tetragonal Hf2As3S (space group P4mm, No. 99) by PBEsol → electrical resistivity at 300 K 19.1 μΩ-cm
Ca2MgTe2S (space group Immm) by PBEsol → volume 26.8 Å³/atom
rhombohedral PbGeSi3 (space group R3m, No. 160) by PBEsol → density of states within about 0.2 eV of the Fermi energy 0.140 states/eV per atom, GH 32.76 GPa, Young's modulus (Voigt–Reuss–Hill average) 83.88 GPa, stiffness matrix element C11 110.0 GPa, stiffness matrix element C12 46.24 GPa, stiffness matrix element C13 35.34 GPa
BaB2SiO6 (space group R-3) by HSE06 → theoretical lowest direct bandgap 6.707 eV
trigonal Al6N5P (space group P31m, No. 157) by PET-OMAD-S (machine-learned potential) → formation energy from the elements -1.22 eV atom⁻¹
CdPdAu6 (space group I4/mmm), at 4 GPa by HSE06 → theoretical bandgap 0.00 eV
rhombohedral SrCdSn2O6 (space group R3, No. 146) by r²SCAN → formation energy from the elements -2.03 eV atom⁻¹
CaMgIn (space group P4/nmm), at 3 GPa by LDA (VWN) → density of states within about 0.2 eV of the Fermi energy 0.437 states/eV per atom